{"formula": "clean (0001)-oriented α-Al₂O₃ surface", "case": "surface Al atom (bonded to 3 O, and to 2 Cl of the adsorbate; 0.5 Å above the adsorbate-free surface's top heavy atom) beside reacted Si2Cl6 (split into Cl5Si2 (on Al and O) and Cl (on Al)), coverage 0.73 × 10¹⁴ cm⁻²", "xc": "PBEsol ΔSCF on r²SCAN+rVV10 geometries", "remark": "its lab check passed, but had no case like this; other products may be lower", "Al 2p3/2 chemical shift referenced to the substrate's own Al 2p3/2 line [eV]": 0.62}